formula; space group; system; method; result
Al1 Cu1 Ru2; Pmm2, No. 25; -; MACE-MPA-0 (machine-learned potential); volume 14 Å³ per atom
CsCl-type ScAg; -; under an applied pressure of 2.5 GPa; DFT (r2SCAN); theoretical band gap 0.0 eV